DFT results

Pb4Cd3S5Te2 (space group #1) was studied in DD-PBE0, where its theoretical widest gap near the Fermi level equals 0.913 eV and its theoretical gap between filled and empty levels equals 0.913 eV.
Experimentally, undoped AgAlO2 (β, cristobalite type) has a band gap of 2.83 eV. Iron substituting for silver in 2H-AgAlO2 (site fraction 1/8) was studied in DD-r2SCANH, where its theoretical widest gap near the Fermi level equals 0.814 eV, its net spin moment of the cell equals 3 μB and its largest spin moment on one atom equals 3.199 μB.
In experiments on GaAs0.25Sb0.75 (alloy, F-43m), the band gap is 0.68 eV (polycrystal, 300 K, optical). Ga4AsSb3 (space group P-4m2) was studied in r2SCAN+rVV10, where its theoretical widest gap near the Fermi level equals 0.390 eV and its theoretical gap between filled and empty levels equals 0.390 eV.
Sb substituting for S (next to 3 Cd and 1 Mg) in MgCdSSe (space group P3m1) (1 in 8) was studied in M11, where its theoretical widest gap near the Fermi level equals 2.071 eV, its theoretical gap between filled and empty levels equals 0.000 eV, its net spin moment of the cell equals 1 μB and its largest spin moment on one atom equals 0.453 μB.
Within r2SCAN, ScIn2AlN4 (space group P3m1) is found to have a theoretical widest gap near the Fermi level of 1.309 eV and a theoretical gap between filled and empty levels of 1.309 eV.
Within HSE06, CdHg2SeTe2 (space group #8) is found to have a theoretical widest gap near the Fermi level of 0.503 eV and a theoretical gap between filled and empty levels of 0.503 eV.
RbPS3 (space group Immm) was studied in r2SCAN, where its theoretical widest gap near the Fermi level equals 2.086 eV and its theoretical gap between filled and empty levels equals 2.086 eV.
F substituting for O in BaB2PbO6 (space group R-3) (1 in 24) was studied in r2SCAN, where its theoretical widest gap near the Fermi level equals 2.555 eV and its theoretical gap between filled and empty levels equals 0.440 eV.